Calculated properties

1. cubic Y2O3 in Ia-3, Sb on Y's site, charge +2, on the Y site with 6 O at 2.28 Å, atom: Y with 6 O at 2.21 to 2.43 Å, 3.5 Å from the defect: r2SCAN ΔSCF (remark: such values missed their lab check, which had only other elements) ΔEB(Y 3d) relative to the same site in the perfect lattice 0.72 eV, Y 3d XPS chemical shift vs. the mean of all yttrium sites in the defect-free crystal 0.70 eV, initial-state Y 3d binding-energy shift with respect to the corresponding site in the pristine crystal 0.72 eV, ΔEB(Y 3d) due to final-state effects (vs. the same site in the pristine host) 0.00 eV
2. non-crystalline Y2O3 layer over a non-crystalline SiO2 underlayer, Y atom (bonded to 7 O at 2.29 to 2.55 Å; 3.2 Å into the amorphous Y2O3 from the interface) in a stack: r2SCAN ΔSCF on HSE06 geometries (remark: atoms' shifts narrowly missed their lab check; one small model of the interface) Y 3d CLS vs. mean BE inside a-Y2O3 0.71 eV